According to DFT-LDA, TiSi₃O₈ (space group C2) has a volume per atom of 16 Å3/atom.